Relaxed structures from a DFT study of Ge on Sb's site at the Ga core of the 30° Shockley partial in GaSb (F-43m)

They can include metastable forms and reference structures, such as a clean host or a free molecule. Learned potentials proposed many of the starting structures, and made any amorphous part.

The defect in the dipole's cell (Ga288GeSb287, charge -1), relaxed in r2SCAN:
576
Lattice="23.1983 -21.2788 1.0439 21.9976 21.2788 -0.9209 0 0 17.3492" pbc="T T T"
Sb 13.514 10.192 -0.394
Ga 31.076 11.064 -0.312
Sb 18.608 6.639 -0.197
Sb 26.133 6.62 -0.163
Ga 21.119 7.512 -0.162
Ga 28.629 7.499 -0.221
Sb 21.087 10.167 -0.176
Sb 28.594 10.152 -0.225
Ga 23.594 11.046 -0.17
Ga 16.042 11.062 -0.25
Sb 16.066 13.724 -0.226
Ga 26.092 14.587 -0.163
Sb 23.713 3.081 -0.077
Ga 18.676 3.985 -0.125
Ga 26.208 3.966 -0.105
Sb 23.592 13.702 -0.133
Ga 18.588 14.598 -0.145
Sb 26.118 17.243 -0.084
Sb 18.643 17.257 -0.067
Ga 21.167 18.152 -0.03
Ga 23.836 0.428 0.053
Ga 16.465 0.452 0.06
Sb 14.021 -0.48 0.151
Ga 14.039 -3.143 0.306
Ga 29.084 -3.103 0.255
Sb 34.223 -3.874 0.411
Ga 11.611 -6.827 0.502
Ga 34.225 -6.554 0.524
Sb 11.629 -4.213 0.51
Sb 9.079 -7.582 0.642
Ga 6.606 -3.13 0.773
Ga 36.767 -3.056 0.914
Sb 6.649 -0.452 0.934
Ga 4.212 0.481 1.047
Sb 44.59 -0.46 1.18
Ga 42.111 0.441 1.241
Sb 4.566 3.123 1.306
Sb 36.933 -0.405 1.405
Ga 7.122 3.992 1.375
Sb 7.181 6.654 1.478
Ga 37.316 4.048 1.62
Sb 37.354 6.689 1.658
Ga 9.718 7.508 1.691
Sb 12.362 3.048 1.831
Sb 34.831 3.213 1.826
Ga 32.363 7.561 1.799
Sb 32.342 10.201 1.828
Ga 12.26 11.104 1.753
Ga 14.869 3.982 1.949
Sb 14.812 6.641 1.862
Sb 29.891 6.627 1.937
Sb 17.311 10.179 1.933
Sb 10.368 -0.672 2.006
Ga 29.956 3.969 2.002
Sb 22.377 6.623 2.016
Ga 17.332 7.521 1.956
Ga 24.88 7.501 2.007
Sb 24.844 10.156 1.995
Ga 27.343 11.034 1.952
Ga 19.827 11.055 1.989
Sb 19.839 13.713 2.026
Sb 27.332 13.687 1.986
Ga 22.349 14.596 2.047
Sb 32.52 -0.445 2.131
Sb 19.946 3.091 2.068
Sb 27.469 3.082 2.067
Ga 22.45 3.969 2.079
Sb 22.396 17.253 2.132
Ga 24.903 18.151 2.111
Sb 25.139 -0.457 2.212
Ga 20.102 0.442 2.244
Ga 27.634 0.427 2.167
Ga 22.762 -17.268 2.349
Sb 17.613 -0.448 2.29
Ga 12.737 0.441 2.263
Sb 20.259 -18.17 2.382
Sb 22.833 -14.612 2.43
Ga 25.343 -13.724 2.441
Ga 22.834 -6.642 2.44
Sb 22.776 -3.988 2.372
Ga 17.758 -3.102 2.397
Ga 25.282 -3.11 2.375
Ga 17.847 -13.711 2.495
Sb 17.854 -11.061 2.521
Sb 25.371 -11.066 2.473
Ga 20.352 -10.177 2.474
Ga 27.887 -10.184 2.518
Sb 20.332 -7.524 2.457
Sb 27.883 -7.526 2.493
Ga 15.316 -6.661 2.538
Sb 15.276 -4.007 2.484
Sb 30.361 -3.979 2.478
Ga 32.878 -3.064 2.524
Ga 30.402 -6.639 2.571
Ga 10.337 -3.262 2.616
Sb 32.944 -11.092 2.683
Ga 12.85 -10.222 2.662
Sb 12.836 -7.579 2.695
Sb 35.477 -7.498 2.736
Ga 34.811 0.696 2.659
Ga 7.826 -6.714 2.828
Sb 7.841 -4.07 2.888
Ga 38.011 -6.654 2.981
Ga 8.11 0.455 2.994
Sb 38.062 -3.993 3.065
Ga 40.608 -3.132 3.165
Sb 3.047 -0.459 3.219
Ga 0.572 0.453 3.286
Sb 40.887 -0.476 3.4
Ga 38.418 0.386 3.5
Sb 8.432 3.071 3.53
Sb 38.537 3.08 3.733
Ga 36.112 7.555 3.847
Ga 10.999 3.889 3.923
Sb 10.996 6.579 3.894
Ga 33.629 4.164 3.987
Sb 33.591 6.773 3.98
Ga 13.517 7.506 4.006
Sb 13.518 10.183 3.952
Ga 31.094 11.053 4.022
Sb 18.6 6.631 4.142
Ga 28.64 7.51 4.113
Sb 28.6 10.163 4.11
Ga 16.041 11.063 4.091
Sb 16.06 13.728 4.123
Sb 16.153 3.094 4.162
Sb 31.212 3.083 4.159
Ga 18.669 3.975 4.216
Ga 26.212 3.964 4.231
Sb 26.145 6.621 4.172
Ga 21.113 7.509 4.177
Sb 21.087 10.166 4.16
Ga 23.595 11.048 4.167
Sb 23.603 13.707 4.202
Ga 18.583 14.596 4.201
Ga 26.107 14.594 4.172
Sb 26.153 17.254 4.249
Ga 31.285 0.399 4.315
Sb 23.719 3.084 4.258
Sb 18.637 17.254 4.295
Ga 21.155 18.149 4.318
Sb 21.4 -0.451 4.398
Sb 28.812 -0.46 4.395
Ga 16.296 0.448 4.428
Ga 23.888 0.432 4.376
Sb 23.996 -18.162 4.511
Ga 26.518 -17.26 4.527
Ga 21.518 -3.104 4.532
Sb 13.794 -0.474 4.545
Ga 19.019 -17.276 4.571
Sb 19.083 -14.617 4.644
Sb 26.595 -14.604 4.614
Ga 21.582 -13.725 4.608
Sb 21.6 -11.067 4.64
Ga 24.107 -10.183 4.638
Sb 24.093 -7.527 4.619
Ga 26.606 -6.651 4.648
Ga 19.079 -6.644 4.627
Sb 19.024 -3.991 4.563
Sb 26.552 -3.996 4.57
Ga 14.011 -3.124 4.647
Ga 29.063 -3.106 4.614
Ga 29.12 -13.721 4.68
Sb 29.159 -11.058 4.703
Ga 16.606 -10.183 4.701
Sb 16.585 -7.533 4.692
Sb 14.12 -11.089 4.796
Ga 31.686 -10.174 4.826
Sb 31.701 -7.498 4.771
Ga 11.548 -6.652 4.849
Sb 34.246 -3.881 4.781
Ga 34.226 -6.565 4.87
Sb 11.524 -3.981 4.862
Sb 9.073 -7.576 4.979
Ga 6.665 -3.143 5.104
Ga 36.817 -3.087 5.244
Sb 6.914 -0.476 5.212
Ga 34.898 0.692 5.173
Ga 4.413 0.453 5.338
Sb 44.507 -0.46 5.555
Ga 42.027 0.444 5.636
Sb 4.593 3.111 5.633
Sb 37.185 -0.467 5.69
Ga 7.136 3.984 5.694
Sb 7.192 6.648 5.804
Ga 37.344 4.054 5.92
Sb 37.364 6.693 5.993
Ga 9.724 7.506 6.023
Sb 34.875 3.192 6.076
Ga 12.258 11.106 6.093
Sb 12.322 3.029 6.189
Sb 14.799 6.624 6.208
Ga 32.356 7.571 6.183
Sb 32.34 10.209 6.186
Ga 14.849 3.957 6.295
Ga 29.947 3.972 6.31
Sb 29.884 6.631 6.278
Ga 17.322 7.509 6.295
Ga 24.882 7.5 6.339
Sb 17.308 10.169 6.27
Sb 24.843 10.154 6.331
Ga 19.826 11.047 6.326
Ga 27.341 11.03 6.29
Sb 27.326 13.681 6.33
Sb 32.752 -0.387 6.42
Sb 19.952 3.092 6.403
Sb 27.462 3.082 6.409
Ga 22.453 3.97 6.415
Sb 22.38 6.624 6.351
Sb 19.843 13.705 6.363
Ga 22.353 14.594 6.38
Ga 24.913 18.156 6.438
Ga 20.128 0.442 6.539
Sb 22.406 17.252 6.464
Sb 17.647 -0.453 6.56
Sb 25.105 -0.461 6.581
Ga 27.587 0.426 6.56
Sb 20.245 -18.168 6.727
Ga 22.753 -17.266 6.693
Sb 22.776 -3.989 6.717
Ga 17.759 -3.106 6.72
Ga 25.282 -3.112 6.723
Sb 22.827 -14.609 6.771
Ga 17.855 -13.708 6.828
Ga 25.337 -13.716 6.782
Sb 25.372 -11.058 6.811
Ga 20.353 -10.176 6.815
Sb 20.329 -7.523 6.801
Sb 27.893 -7.514 6.832
Ga 22.832 -6.643 6.783
Sb 15.278 -4.011 6.803
Sb 30.385 -3.957 6.818
Ga 12.57 0.424 6.765
Sb 17.856 -11.058 6.862
Ga 27.89 -10.175 6.861
Ga 15.322 -6.665 6.862
Ga 30.417 -6.623 6.917
Ga 32.907 -3.023 6.883
Sb 32.945 -11.094 7.023
Ga 12.851 -10.226 6.964
Sb 12.84 -7.585 6.959
Sb 35.471 -7.496 7.086
Ga 10.306 -3.257 7.141
Ga 7.819 -6.725 7.172
Ga 38.002 -6.649 7.334
Sb 7.817 -4.085 7.261
Sb 38.04 -3.987 7.441
Ga 40.582 -3.12 7.518
Sb 3.104 -0.452 7.482
Ga 7.938 0.481 7.5
Ga 0.626 0.454 7.565
Sb 10.291 -0.665 7.753
Sb 40.762 -0.455 7.797
Sb 8.393 3.093 7.887
Ga 38.272 0.474 7.951
Sb 38.509 3.136 8.088
Sb 10.986 6.587 8.237
Ga 36.11 7.56 8.183
Ga 10.978 3.902 8.273
Ga 33.644 4.003 8.3
Sb 33.626 6.661 8.305
Ga 13.51 7.514 8.346
Sb 13.513 10.191 8.295
Sb 28.594 10.153 8.448
Ga 16.042 11.059 8.427
Ga 31.076 11.064 8.362
Sb 16.172 3.09 8.498
Sb 31.182 3.104 8.489
Sb 18.607 6.638 8.479
Sb 26.133 6.62 8.512
Ga 21.119 7.512 8.513
Ga 28.628 7.5 8.453
Sb 21.087 10.167 8.499
Ga 23.594 11.046 8.505
Sb 16.066 13.72 8.459
Sb 23.592 13.702 8.543
Ga 18.588 14.597 8.532
Ga 26.092 14.587 8.512
Ga 31.43 0.456 8.584
Sb 23.713 3.081 8.598
Ga 18.676 3.985 8.55
Ga 26.208 3.966 8.572
Sb 26.119 17.243 8.591
Sb 18.644 17.254 8.627
Sb 21.344 -0.452 8.749
Sb 28.927 -0.453 8.698
Ga 23.836 0.428 8.73
Ga 16.465 0.452 8.734
Ga 21.167 18.151 8.651
Sb 24.008 -18.162 8.841
Sb 14.021 -0.48 8.826
Ga 19.015 -17.272 8.918
Ga 26.529 -17.262 8.852
Sb 26.601 -14.605 8.942
Ga 21.58 -13.724 8.949
Sb 19.006 -3.988 8.902
Sb 26.575 -3.985 8.911
Ga 21.502 -3.104 8.869
Sb 19.079 -14.613 8.986
Ga 29.127 -13.73 9.011
Sb 21.605 -11.066 8.978
Sb 29.161 -11.064 9.039
Ga 16.594 -10.187 9.04
Ga 24.111 -10.179 8.978
Sb 16.568 -7.534 9.032
Sb 24.102 -7.523 8.956
Ga 19.063 -6.643 8.967
Ga 26.614 -6.641 8.986
Ga 14.038 -3.143 8.98
Ga 29.097 -3.104 8.968
Sb 14.097 -11.068 9.134
Sb 31.699 -7.494 9.119
Ga 31.684 -10.169 9.164
Ga 11.611 -6.827 9.177
Ga 34.223 -6.552 9.222
Sb 11.628 -4.213 9.184
Sb 34.211 -3.87 9.161
Sb 9.079 -7.582 9.316
Ga 6.607 -3.13 9.448
Ga 36.766 -3.054 9.612
Sb 6.649 -0.452 9.61
Ga 4.212 0.482 9.723
Sb 44.591 -0.461 9.858
Ga 42.113 0.44 9.925
Sb 4.566 3.123 9.981
Sb 36.929 -0.402 10.085
Ga 7.121 3.994 10.05
Sb 7.181 6.655 10.154
Ga 37.316 4.046 10.302
Sb 37.355 6.687 10.334
Ga 9.717 7.511 10.367
Ga 12.253 11.125 10.435
Sb 12.362 3.048 10.507
Sb 34.832 3.212 10.501
Sb 14.812 6.641 10.539
Ga 32.363 7.561 10.474
Sb 32.343 10.201 10.502
Ga 14.869 3.981 10.624
Sb 29.89 6.63 10.612
Ga 17.331 7.522 10.632
Sb 17.31 10.18 10.61
Ga 27.343 11.035 10.626
Sb 10.368 -0.673 10.68
Sb 19.946 3.091 10.743
Sb 27.469 3.082 10.742
Ga 29.955 3.973 10.681
Sb 22.377 6.623 10.691
Ga 24.879 7.502 10.681
Sb 24.844 10.156 10.669
Ga 19.827 11.055 10.665
Sb 19.837 13.712 10.704
Sb 27.332 13.687 10.66
Ga 22.347 14.595 10.723
Sb 32.538 -0.499 10.825
Ga 27.635 0.426 10.849
Ga 22.449 3.969 10.754
Sb 22.397 17.252 10.811
Ga 24.904 18.151 10.788
Sb 25.139 -0.457 10.888
Ga 12.737 0.441 10.938
Ga 20.102 0.442 10.918
Ga 22.762 -17.268 11.025
Sb 22.775 -3.988 11.046
Sb 17.613 -0.449 10.964
Sb 20.259 -18.171 11.06
Sb 22.833 -14.612 11.106
Ga 25.343 -13.723 11.116
Sb 25.372 -11.065 11.148
Ga 20.352 -10.177 11.149
Sb 20.331 -7.524 11.131
Ga 22.833 -6.642 11.115
Ga 17.757 -3.102 11.071
Ga 25.281 -3.11 11.052
Ga 17.848 -13.712 11.17
Sb 17.854 -11.061 11.196
Ga 27.887 -10.181 11.196
Sb 27.886 -7.523 11.17
Ga 15.316 -6.662 11.212
Sb 15.275 -4.007 11.158
Sb 30.418 -3.965 11.17
Ga 12.85 -10.222 11.337
Ga 30.401 -6.623 11.266
Ga 10.337 -3.262 11.291
Ga 34.8 0.699 11.343
Sb 32.943 -11.089 11.363
Sb 12.836 -7.579 11.369
Sb 35.459 -7.477 11.443
Ga 32.986 -3.113 11.397
Ga 7.826 -6.714 11.502
Sb 7.842 -4.071 11.562
Ga 37.995 -6.643 11.652
Ga 8.111 0.456 11.669
Sb 38.028 -3.988 11.775
Ga 40.579 -3.134 11.848
Sb 3.047 -0.459 11.895
Ga 0.572 0.453 11.963
Sb 40.879 -0.478 12.077
Ga 38.405 0.373 12.192
Sb 8.433 3.071 12.204
Sb 38.533 3.071 12.414
Ga 36.112 7.556 12.522
Ga 11 3.891 12.598
Sb 10.996 6.581 12.569
Sb 13.515 10.189 12.627
Ga 33.627 4.164 12.661
Sb 33.591 6.773 12.654
Ga 13.516 7.512 12.68
Ga 31.095 11.052 12.696
Sb 16.153 3.093 12.837
Sb 31.212 3.081 12.83
Sb 18.6 6.632 12.817
Sb 26.145 6.621 12.846
Ga 28.639 7.513 12.787
Sb 21.087 10.166 12.835
Sb 28.6 10.165 12.785
Ga 23.595 11.048 12.842
Ga 16.037 11.072 12.765
Sb 16.049 13.736 12.797
Ga 26.107 14.593 12.847
Sb 23.718 3.084 12.932
Ga 18.669 3.976 12.891
Ga 26.211 3.965 12.905
Ga 21.113 7.509 12.852
Sb 23.603 13.706 12.877
Ga 18.573 14.597 12.875
Sb 26.155 17.253 12.924
Ga 23.887 0.433 13.049
Ga 31.295 0.396 12.98
Sb 18.628 17.255 12.97
Ga 21.148 18.149 12.993
Sb 21.399 -0.451 13.072
Sb 28.819 -0.466 13.068
Ga 16.296 0.448 13.103
Sb 23.997 -18.161 13.187
Ga 19.012 -17.279 13.248
Ga 26.519 -17.258 13.202
Sb 19.022 -3.991 13.237
Sb 26.553 -3.996 13.242
Ga 21.515 -3.104 13.205
Sb 13.794 -0.475 13.22
Sb 19.082 -14.62 13.32
Sb 26.597 -14.601 13.289
Ga 21.58 -13.727 13.283
Sb 21.599 -11.068 13.314
Ga 24.106 -10.183 13.312
Sb 24.091 -7.528 13.294
Ga 26.603 -6.651 13.321
Ga 19.078 -6.644 13.302
Ga 14.011 -3.124 13.321
Ga 29.068 -3.117 13.281
Ga 29.122 -13.714 13.355
Sb 29.166 -11.05 13.377
Ga 16.606 -10.182 13.376
Sb 16.585 -7.533 13.366
Sb 31.735 -7.473 13.443
Sb 14.12 -11.088 13.471
Ga 31.691 -10.147 13.5
Ga 11.548 -6.652 13.523
Ga 34.224 -6.376 13.533
Sb 11.524 -3.981 13.537
Ge 34.234 -3.885 13.479
Sb 9.073 -7.577 13.653
Ga 6.667 -3.143 13.779
Ga 36.609 -3.135 13.898
Sb 6.916 -0.476 13.886
Ga 34.899 0.693 13.858
Ga 4.414 0.454 14.013
Sb 44.504 -0.46 14.229
Ga 42.023 0.442 14.31
Sb 4.594 3.112 14.307
Sb 37.16 -0.512 14.362
Ga 7.137 3.986 14.368
Sb 7.194 6.651 14.477
Ga 37.34 4.058 14.593
Sb 37.364 6.695 14.667
Ga 9.725 7.513 14.696
Sb 34.874 3.194 14.751
Ga 12.255 11.132 14.76
Sb 12.323 3.029 14.863
Sb 14.8 6.624 14.88
Ga 32.356 7.571 14.858
Sb 17.307 10.172 14.942
Sb 32.341 10.208 14.861
Ga 14.849 3.958 14.969
Ga 29.946 3.976 14.977
Sb 22.38 6.624 15.025
Sb 29.883 6.633 14.951
Ga 17.322 7.512 14.969
Ga 24.882 7.5 15.014
Sb 24.843 10.154 15.005
Ga 19.825 11.048 15.001
Ga 27.342 11.03 14.966
Sb 19.841 13.706 15.034
Sb 27.327 13.681 15.005
Sb 32.753 -0.413 15.075
Sb 19.952 3.092 15.078
Sb 27.462 3.082 15.081
Ga 22.453 3.97 15.09
Ga 22.352 14.593 15.054
Sb 22.406 17.252 15.135
Ga 24.913 18.156 15.111
Sb 17.647 -0.453 15.234
Ga 20.128 0.442 15.214
Ga 27.586 0.426 15.223
Sb 25.104 -0.46 15.254
Sb 20.244 -18.17 15.401
Ga 22.751 -17.267 15.368
Sb 22.826 -14.61 15.445
Sb 22.772 -3.989 15.389
Ga 17.76 -3.106 15.395
Ga 25.277 -3.112 15.39
Ga 32.965 -3.077 15.399
Ga 12.57 0.425 15.439
Ga 17.855 -13.707 15.502
Ga 25.337 -13.716 15.456
Sb 17.856 -11.057 15.536
Sb 25.372 -11.059 15.485
Ga 20.353 -10.176 15.489
Ga 27.889 -10.173 15.532
Sb 20.329 -7.523 15.475
Sb 27.895 -7.514 15.503
Ga 15.322 -6.665 15.537
Ga 22.831 -6.643 15.457
Sb 15.278 -4.011 15.478
Sb 30.406 -3.948 15.478
Ga 12.851 -10.225 15.638
Sb 12.84 -7.585 15.634
Ga 30.415 -6.611 15.569
Sb 32.947 -11.087 15.692
Sb 35.459 -7.471 15.722
Ga 7.82 -6.726 15.847
Ga 10.307 -3.258 15.816
Sb 7.818 -4.085 15.936
Ga 37.985 -6.633 16.008
Sb 38.004 -3.97 16.066
Ga 40.552 -3.12 16.181
Sb 3.104 -0.452 16.155
Ga 0.626 0.454 16.238
Ga 7.938 0.482 16.175
Sb 10.291 -0.665 16.428
Sb 40.751 -0.455 16.469
Ga 38.255 0.469 16.598
Sb 8.394 3.094 16.561
Sb 38.504 3.131 16.758
Ga 10.978 3.903 16.947
Sb 10.986 6.589 16.909
Ga 36.109 7.562 16.856
Ga 33.643 4.003 16.971
Sb 33.626 6.662 16.98
Ga 13.51 7.515 17.016
Ga 31.423 0.458 17.213
Sb 16.172 3.09 17.172
Sb 31.18 3.106 17.155
Sb 21.344 -0.452 17.423
Sb 28.923 -0.451 17.364
Sb 24.009 -18.162 17.514
Ga 26.529 -17.262 17.526
Ga 21.502 -3.104 17.544
Ga 19.01 -17.274 17.591
Sb 26.601 -14.605 17.616
Ga 21.578 -13.725 17.623
Sb 24.101 -7.524 17.63
Ga 19.063 -6.643 17.642
Sb 19.007 -3.988 17.577
Sb 26.566 -3.986 17.577
Sb 19.077 -14.615 17.659
Ga 29.128 -13.73 17.684
Sb 21.604 -11.067 17.652
Sb 29.162 -11.064 17.711
Ga 16.594 -10.186 17.714
Ga 24.11 -10.18 17.651
Sb 16.568 -7.533 17.707
Ga 26.613 -6.643 17.654
Sb 14.097 -11.067 17.809
Ga 31.685 -10.169 17.833
Sb 31.7 -7.494 17.776
